Simulation summary

| Formula | Symmetry | System | Functional | Result |
|---|---|---|---|---|
| In₄P₂AsSb | P3m1, trigonal | -2% (0001) biaxial strain | r2SCANh+SOC | theoretical direct band gap 0.404 eV; strain energy per atom 9.393 meV/atom; avg. in-plane stress (+ = tension) -2.704 GPa |
| gallium aluminum antimonide Ga₄Al₃Sb₇ | R3m, rhombohedral | - | HSE06 | theoretical direct band gap 1.089 eV |